Task: estimate the HSE06 result for V_C near the polar-face nitrided SiO₂–4H-SiC interface (3.2 Å into the 4H-SiC from interface 2, the C face, (000-1), of 4H-SiC against nitrided SiO2, at a site bonded to 4 Si) (remark: one site in one model; the carrier is trapped on other atoms nearby; involves a charge that breaks a bond of the interface's own; this method missed its lab check).
Answer: isotropic C1̄3 hyperfine coupling of the atom with the most spin at charge state +1 71.2 MHz

Q: What does HSE06 give for near-interface C_O plus H in an a-Al₂O₃/a-InGa₃Zn₂O₈ stack (z = 1.0 Å into amorphous InGa₃Zn₂O₈, with z = 0 at interface 1) (remark: one site in one model; the passivant doesn't stay bonded at the defect; this method missed its lab check)?
A: The isotropic C1̄3 hyperfine coupling of the atom with the most spin at charge state +4 is 9.9 MHz.